First-principles data

Calculations on the Σ5 (210)[001] symmetric tilt grain boundary in bcc W with r2SCAN (remark: this method missed its lab check) yield an interfacial energy of the grain boundary of 2.856 J/m² and a V_exc per unit area of 0.30 Å.
Calculations on the gas-phase reaction SiCl(CH3)3 + Si(NH2)4 → Si(CH3)3(NHSi(NH2)3) + HCl (second reactant: a molecular model of an amino group; surface modeled: silicon nitride) with transition-state theory with Eckart tunneling on PBE0-D3(BJ)//ωB97X-D3(BJ) (remark: not checked against measurements) yield a log₁₀ of the second-order rate constant (cm³ molecule⁻¹ s⁻¹) in the infinite-pressure limit at 100 °C of -25.5, a log₁₀ of the second-order rate constant (cm³ molecule⁻¹ s⁻¹) in the infinite-pressure limit at 200 °C of -23.4, a log₁₀ of the second-order rate constant (cm³ molecule⁻¹ s⁻¹) in the infinite-pressure limit at 300 °C of -22.0 and a log₁₀ of the second-order rate constant (cm³ molecule⁻¹ s⁻¹) in the infinite-pressure limit at 400 °C of -21.0.
With ωB97M-V/SMD//B3LYP-D4 with 12 explicit outer waters, we obtain for [WO3(OH)]− in water (tetrahedrally coordinated, S = 0 state) an average net IAO charge on all outer waters combined of -0.23 e.
With r2SCAN+rVV10, we obtain for the reaction Si-H* + ZrCl4 → Si-Cl* + ZrHCl3 (ligand's swap with surface hydrogen) on Si(100)-(2×1) with a monolayer of hydrogen (one H on every dimerized Si) (calculated in a cell of 1.18 square nanometers) (remark: not checked against measurements) an activation energy Ea measured from the adsorbed state of 1.14 eV, a ΔETS (vs. separated reactants) of 0.66 eV, a backward activation energy from the adsorbed product complex of 0.19 eV and an overall ΔE‡ including the desorption step (greatest rise from any state to any that follows it) of 1.71 eV.
With LAK on r2SCAN geometries, we obtain for an In atom (neighbours O at 2.04, 2.05, 2.11, 2.20 and 2.36 Å; nearest metal Zn at 3.06 Å; 4.36 Å from the defect) at interstitial H (charge 0; as H on metal; nearest metals Zn at 1.8 Å, In at 2.1 Å, In at 2.7 Å, Ga at 3.2 Å and In at 3.5 Å) in a-InGaZnO4 model prepared by cooling at 270 K/ps (remark: a learned potential made the glass; the structure isn't a minimum in HSE06; the isotropic part lacks core polarization; this form is never the stable one in HSE06) an a_iso(¹¹⁵In) of -41.4 MHz, a smallest-magnitude principal value of the ¹¹⁵In hyperfine tensor of -39.4 MHz, a ¹¹⁵In A-tensor principal value (middle by absolute value) of -42.0 MHz and a principal value of A(¹¹⁵In) with the largest magnitude of -42.9 MHz.
With transition-state theory on rev-vdW-DF2//r2SCAN+rVV10, we obtain for the reaction [C7H5O2]* + Ru(EtCp)2 → EtCp* + [C7H5O2]Ru(EtCp) (Ru(EtCp)2 = bis(ethylcyclopentadienyl)ruthenium) at a full inhibitor layer of benzoic acid (bound by PhCOOH + NH2* → C7H5O2* + NH3; 4.3 per nm²), less one molecule per cell, on amorphous Si3N4 with 4.3 NH2 and 4.3 NH per 100 Å² of surface (in-plane cell area 1.16 nm², pressure of the gas 10 Pa) (remark: not checked against measurements; from a constrained structure, not a true saddle; its edge-sharing tetrahedra may be unusually reactive; one patch of a glass that a learned potential made; the final products' energy is unknown; the slab has a lower form; with estimated vibrations) a log10 of the net rate per site in s⁻¹ at 150 °C, for this reaction in the absence of competing ones of -75.7, a log10 of the net rate per site in s⁻¹ at 250 °C, for this reaction in the absence of competing ones of -61.5 and a log10 of the net rate per site in s⁻¹ at 350 °C, for this reaction in the absence of competing ones of -51.9.
Calculations on the gas-phase dissociative electron attachment e⁻ + Ta(OMe)2 → Ta(OMe)⁻ + OCH3 with B2GP-PLYP-D3(BJ)//ωB97X-D3(BJ) (remark: not checked against measurements; a ground state's spin is unsure) yield a thermodynamic threshold (T = 0 K) of 5.41 eV.
With r2SCAN with HSE06 band edges, we obtain for cobalt replacing zirconium (CoZr) in ZrHfO4 (Cmmm, no. 65) (atoms exchanged with reservoirs of the pure elements) (remark: not checked against measurements) a formation energy with the Fermi level at midgap of 7.87 eV and a defect charge state q (EF at midgap) of -2 e.
Calculations on RhF4 adsorbed on Al/Rh-terminated RhAl(110) with RPBE//rev-vdW-DF2 (remark: the same calculation in rev-vdW-DF2 missed its lab check on binding energies) yield a ΔG_ads (harmonic approximation, 200 °C, 10 Pa) of -3.75 eV, a ΔG_ads (harmonic approximation, 300 °C, 10 Pa) of -3.46 eV and a ΔG_ads (harmonic approximation, 400 °C, 10 Pa) of -3.17 eV.
With ωB97M-V//ωB97X-D3(BJ), we obtain for gas-phase dissociative attachment (e + W(CO)4(PF3) → PF3⁻ + W(CO)4) (remark: not checked against measurements) a thermodynamic threshold (T = 0 K) of 2.13 eV.
Calculations on CoZrP (Pnma, no. 62) (structure optimized with r2SCAN, axes chosen so that c > a > b) with PBEsol + Boltzmann transport with a constant relaxation time (remark: the same calculation in r2SCAN missed its lab check on Hall coefficients for a constant mean free path) yield an ordinary low-field Hall coefficient RH for B ∥ a at 295 K (negative for electrons) of -147 ×10⁻¹⁰ m³/C, a low-field Hall coefficient R0 for H ∥ b at T = 295 K of 8.18 ×10⁻¹⁰ m³/C, an initial slope dρ_H/dB of the ordinary Hall resistivity at 295 K for B ∥ c (negative if electron-like) of 92.6 ×10⁻¹⁰ m³/C and an ordinary RH at 295 K (low-field limit, directional average, negative if electron-like) of -15.6 ×10⁻¹⁰ m³/C.
With r2SCAN, we obtain for a free-standing (110) slab, 0.91 nm thick, of MoSi2 (I4/mmm, no. 139) (number of atomic layers N = 4) (remark: this method missed its lab check on elements' work functions) a work function Φ of 4.13 eV.